Computed values

## dimerized Si(100)-(2×1) with one terminal Si-Cl bond per dimer atom, etch step (*Si)2(*SiCl)SiCl + HF(g) → (*Si)2(*SiCl)SiF + HCl(g) (HF replacing Cl), 1.18 nm² cell
HSE06-D3(BJ)//r2SCAN+rVV10 results
remark: its k-points omit Γ, so the gap may be too wide
E_LUMO of the reacted slab (E_vac = 0, any gas product removed): -4.66 eV

## an extra Li atom in amorphous Zr2Al2O7, charge +1, Fermi level at mid-gap, mean over cells' lowest sites
DD-PBE0 on r2SCAN geometries results
remark: not checked against measurements; a learned potential made the glass
solution energy relative to a free Li atom: -4.04 eV

## monoclinic BaPt2Ga2 [No. 14], r2SCAN structure, axes b < c < a
PBEsol + Boltzmann transport with a constant mean free path results
remark: the same calculation in r2SCAN missed its lab check; so anisotropic that a polycrystal's value can lie far from the mean
apparent carrier density 1/(e·abs(⟨R_H⟩)) at 295 K: 1.34 ×10²² cm⁻³
Hall mobility μ_H at 295 K per nanometer of mean free path: 1.58 cm² V⁻¹ s⁻¹

## the reaction SiBrI2* → SiBrI* + I* on Si-terminated hexagonal MoSi2(10-11)
RPBE//rev-vdW-DF2 results
remark: the surface itself rearranges
transition-state energy relative to the adsorbed reactant: 0.08 eV

## reaction Mo(CH2CHCH2)Cp(CO)2* → Mo(cyclo[CCHCHCHCH])(CH2CHCH2)(CO)2* + H* on Mo(110) precovered with 1.7 (Cp) per nm², 1.75 nm² cell
r2SCAN+rVV10//rev-vdW-DF2 results
remark: the same calculation in rev-vdW-DF2 missed its lab check on clean surfaces' barriers
transition-state energy referenced to the vapour-phase reactant: -4.45 eV
transition-state energy relative to that on the clean surface, both referenced to the gas phase: 0.19 eV

## aniline adsorbed on hydroxylated monoclinic HfO2(001), with 7.6 bridging OH per nm², coverage 0.95 per nm², intact
r2SCAN+rVV10 results
shortest N(adsorbate)-Hf(surface) bond length: 2.43 Å
shortest H-bond distance r(H···O), adsorbate N-H donor: 2.15 Å
maximum change in C–N bond length upon adsorption: 0.031 Å
maximum change in N–H bond length upon adsorption: 0.014 Å

## bare TiN(100) against amorphous Al2O3 terminated by 7.2 OH per nm², initial uptake of bis(tert-butylimido)bis(dimethylamido)molybdenum after the inhibitor 3-hexyne (100 Pa; a full layer wherever it stays), precursor at 10 Pa
transition-state theory on r2SCAN+rVV10 (no better than guessing on published processes) results
remark: this method missed its lab check on sticking probabilities; first steps on ideal surfaces, not a film's selectivity; one patch of a glass that a learned potential made; the limits are for a further step that takes 1 s or no time; the slab has a lower form; this approach missed its lab check on selectivity; uptake on TiN(100) is rough
lower bound on log10 of the TiN(100):Al2O3 uptake-rate ratio at 250 °C: -26.3
lower bound on log10 of the TiN(100):Al2O3 uptake-rate ratio at 350 °C: -25.2
log10 of the TiN(100)/Al2O3 uptake rate ratio, upper limit, at 250 °C: -25.3
log10 of the TiN(100)/Al2O3 uptake rate ratio, upper limit, at 350 °C: -22.4

## LiRhGa2 [Fm-3m]
r2SCAN+SOC results
remark: not checked against measurements
spin-summed Fermi surface area: 37.0 Å⁻²
Fermi velocity averaged over the Fermi surface: 9.49 ×10⁵ m/s
Fermi-level DOS per atom: 0.342 states/(eV atom)

## suspended 2-cation-layer-thick TiO2 membrane cut parallel to the (112) plane of anatase (I41/amd), bare
r2SCAN on r2SCAN+rVV10 geometries results
remark: not checked against measurements; the film left that phase as it relaxed, and what it became depends on the search
surface excess energy per unit area relative to the parent crystal, averaged over both sides: 0.730 J m-2
unsigned vacuum potential jump ΔV_vac between opposite faces: 0.00 eV

## cubic Nb (niobium) [No. 229], interstitial nitrogen diffusion, under 1 bar of N2, as if the solution stayed dilute and no compound formed
PBEsol + harmonic transition-state theory on rescaled r2SCAN geometries and vibrations results
remark: the same calculation in r2SCAN missed its lab check on diffusivities; beyond the dilute limit, so only a formal value
log10 permeability in atoms/(m·s) at 100 °C: 35.3
log10 permeability in atoms/(m·s) at 400 °C: 27.6
log10 permeability in atoms/(m·s) at 800 °C: 24.2

## gas-phase oxidative addition WCp2 + H2 → WH2Cp2
ωB97X-D3(BJ) results
d(H–H) of the cleaved bond in the product: 2.14 Å
residual Mayer bond order of the cleaved H-H bond in the product: 0.00
product W-H bond length (bond formed by the reaction): 1.70 Å
Mayer bond order of the new W-H bond in the product: 0.90
q(W) (Hirshfeld, product): 0.17 e

## Cl substituting for Ni at the (101) twin boundary in MnP-type NiSi, one solute atom per 1.01 nm²
r2SCAN meta-GGA results
remark: not checked against measurements; the solute relaxes over 1 Å off that site
energy of the solute at its most stable segregation site minus that on a substitutional site in bulk NiSi: -2.90 eV

## non-crystalline In–Ga–Zn oxide with [In]:[Ga]:[Zn] = 1:3:2, O atom (neighbours Ga at 1.86 Å (which has 4 O), Ga at 2.14 Å (5 O), In at 2.25 Å (4 O), In at 2.52 Å (4 O); 2.91 Å from the defect) at an O vacancy (charge +1; the missing O was bonded to 2 In, 1 Ga and 1 Zn; nearest metals In at 2.0 Å, In at 2.0 Å, Ga at 2.2 Å, Zn at 2.5 Å and Zn at 3.6 Å)
LAK on r2SCAN geometries results
remark: a learned potential made the glass; this form is never the stable one in HSE06
local s spin magnetization inside the PAW sphere: 0.016 electrons
p spin population ρ_p inside the atom's PAW sphere: 0.068 electrons

## low-density amorphous structure of InGaZnO4 at 5.24 grams per cubic centimetre, In atom (with a share of the trapped electrons; neighbours O at 2.13, 2.22 and 2.32 Å; nearest metal Zn at 2.65 Å; 1.7 Å from the defect) at an O vacancy (charge 0; the missing O was bonded to 1 In and 2 Zn; nearest metals In at 1.7 Å, Zn at 1.7 Å, Zn at 2.9 Å, Ga at 3.1 Å and Ga at 3.3 Å)
HSE06 ΔSCF on r2SCAN geometries results
remark: not checked against measurements; a learned potential made the glass
In 3d core-level binding energy shift relative to the In average in the defect-free film: -0.27 eV

## HCl* on hexagonal La2O3(0001) hydroxylated to 10.0 OH per nm², coverage 0.83 per nm², intact
RPA+rSE@PBEsol//r2SCAN+rVV10 results
remark: not checked against measurements; probably bound too strongly, as single excitations are large; one of several forms of this termination; the surface is metastable, as it has a lower form; at best metastable, as a reacted form is lower in r2SCAN+rVV10
E_ad (negative values indicate attraction to the surface): -0.19 eV

## bare Si(100), with buckled dimers (p(2×2)) versus dried amorphous SiO2, with strained, exposed Si and 1.4 free OH per nm², initial uptake of PH3 with no inhibitor, precursor at 10 Pa
transition-state theory on r2SCAN+rVV10 (no better than guessing on published processes) results
remark: this method missed its lab check on sticking probabilities; first steps on ideal surfaces, not a film's selectivity; one patch of a glass that a learned potential made; the limits are for a further step that takes 1 s or no time; the slab has a lower form; this approach missed its lab check on selectivity; uptake on bare Si may be too low
lower limit of [log10 R_uptake(bare Si) − log10 R_uptake(dried SiO2)] at 400 °C: 6.2
lower limit of [log10 R_uptake(bare Si) − log10 R_uptake(dried SiO2)] at 500 °C: 4.3
lower limit of [log10 R_uptake(bare Si) − log10 R_uptake(dried SiO2)] at 600 °C: 2.3
upper limit of log10(uptake rate on bare Si / uptake rate on dried SiO2) at 400 °C: 7.8
upper limit of log10(uptake rate on bare Si / uptake rate on dried SiO2) at 500 °C: 8.8
upper limit of log10(uptake rate on bare Si / uptake rate on dried SiO2) at 600 °C: 9.5